Formula	Case	Functional	Remark	Static relative permittivity ε<sub>r</sub> normal to c at constant strain	Static dielectric tensor component ε<sub>33</sub> at fixed strain
Sc-doped wurtzite Zn<sub>0.67</sub>Mg<sub>0.33</sub>O with Sc on 12.5% of cation sites and charge-compensating vacancies on 6.25% of cation sites	no applied stress, one SQS realization with cell contents Zn<sub>23</sub>Mg<sub>16</sub>Sc<sub>6</sub>O<sub>48</sub>	r2SCAN	not checked against measurements	7.63	11.20